First-principles data

## La3O6Sn in No. 146
DFT (r2SCAN) results
magnetization M: 0.00 μ_B/atom

## Al8Mn4Tm in No. 139
DFT (r2SCAN) results
remark: 4f moments left out
magnetization M: 0.00 μ_B/atom

## CaMg3Al8 in P3m1
DFT (r2SCAN) results
magnetization M: 0.00 μ_B/atom

## Cu2ZnGeTe4 in I-42m
DFT (r2SCAN) results
magnetization M: 0.00 μ_B/atom

## Ti2CN in R-3m
r2SCAN+rVV10 results
magnetization M: 0.00 μ_B/atom

## LiNi2S2 in No. 164
DFT (r2SCAN) results
remark: the magnetic order is undecided
magnetization M: 0.28 μ_B/atom

## Sr12Co6GeSi11O42 in P1
r2SCAN+U results
magnetization M: 0.00 μ_B/atom

## Bi2Cu2O4Se2Y in No. 139
r2SCAN+rVV10 results
magnetization M: 0.00 μ_B/atom

## Fe3Ti5 in No. 229
DFT (r2SCAN) results
magnetization M: 0.16 μ_B/atom

## BiP5 in P21/m
r2SCAN+rVV10 results
magnetization M: 0.00 μ_B/atom

## Ca2O7Sb2 in No. 227
DFT (r2SCAN) results
magnetization M: 0.00 μ_B/atom

## Al2Hf3Pd3 in No. 12
DFT (r2SCAN) results
magnetization M: 0.00 μ_B/atom